Compound & Space group & Method & Result \\
\hline
NaMgCuH₄ & P2₁/m & DFT-r2SCAN & mean Bader basin volume (Na) 9.9 Å³; mean Bader basin volume (Mg) 5.9 Å³; mean Bader basin volume (Cu) 16.3 Å³; mean Bader basin volume (H) 10.8 Å³ \\
2H-niobium ditelluride & - & r2SCAN+rVV10 & mean Bader basin volume (Nb) 16.0 Å³; mean Bader basin volume (Te) 33.2 Å³ \\
Eu2Mn5Al12 & R-3m & DFT-r2SCAN & mean Bader basin volume (Eu) 19.9 Å³; mean Bader basin volume (Mn) 17.4 Å³; mean Bader basin volume (Al) 16.1 Å³ \\
MgIn₂SnBr₆ & R3 & r2SCAN+rVV10 & mean Bader basin volume (Mg) 6.0 Å³; mean Bader basin volume (In) 33.4 Å³; mean Bader basin volume (Sn) 22.7 Å³; mean Bader basin volume (Br) 37.8 Å³ \\
SrCuAlSi₂ & I-4m2 & DFT-r2SCAN & mean Bader basin volume (Sr) 17.6 Å³; mean Bader basin volume (Cu) 16.0 Å³; mean Bader basin volume (Al) 8.3 Å³; mean Bader basin volume (Si) 25.1 Å³ \\
PdZn₈ & I4/mmm & DFT-r2SCAN & mean Bader basin volume (Pd) 17.6 Å³; mean Bader basin volume (Zn) 13.4 Å³ \\
Ca₃Al₄Si₂ & C2/m & DFT-r2SCAN & mean Bader basin volume (Ca) 15.1 Å³; mean Bader basin volume (Al) 17.6 Å³; mean Bader basin volume (Si) 39.4 Å³ \\
Mg₂AgSn & P4/mmm & DFT-r2SCAN & mean Bader basin volume (Mg) 7.0 Å³; mean Bader basin volume (Ag) 30.3 Å³; mean Bader basin volume (Sn) 37.4 Å³ \\